Computed values

## SrLa₂Mn₆Ge₆ (I4/mmm)
r²SCAN results
mean Bader atomic volume of strontium: 18.8 Å3
mean Bader atomic volume of lanthanum: 22.3 Å3
mean Bader atomic volume of manganese: 14.9 Å3
mean Bader atomic volume of germanium: 24.3 Å3

## Mg₃Ni₂Al (Fd3̄m)
r²SCAN results
mean Bader atomic volume of magnesium: 7.4 Å3
mean Bader atomic volume of nickel: 30.4 Å3
mean Bader atomic volume of aluminum: 10.3 Å3

## Ca2Y5Fe2 (Cmce)
r²SCAN results
mean Bader atomic volume of calcium: 25.7 Å3
mean Bader atomic volume of yttrium: 32.4 Å3
mean Bader atomic volume of iron: 32.0 Å3

## MgMnCu₄Ga₂ (P4/mmm)
r²SCAN results
mean Bader atomic volume of magnesium: 5.3 Å3
mean Bader atomic volume of manganese: 11.4 Å3
mean Bader atomic volume of copper: 14.8 Å3
mean Bader atomic volume of gallium: 15.5 Å3

## BaGa₂Se₂S₂ (Cccm)
r2SCAN+rVV10 results
mean Bader atomic volume of barium: 27.4 Å3
mean Bader atomic volume of gallium: 13.0 Å3
mean Bader atomic volume of selenium: 34.2 Å3
mean Bader atomic volume of sulfur: 32.0 Å3

## ScPdSn (P6̄2m)
r²SCAN results
mean Bader atomic volume of scandium: 12.2 Å3
mean Bader atomic volume of palladium: 22.2 Å3
mean Bader atomic volume of tin: 25.1 Å3

## KGdTe2 (R-3m)
r2SCAN+rVV10 results
mean Bader atomic volume of potassium: 22.2 Å3
mean Bader atomic volume of gadolinium: 19.0 Å3
mean Bader atomic volume of tellurium: 50.4 Å3

## C₆H₃F₃ (C2/c)
r2SCAN+rVV10 results
mean Bader atomic volume of carbon: 9.5 Å3
mean Bader atomic volume of hydrogen: 6.1 Å3
mean Bader atomic volume of fluorine: 16.0 Å3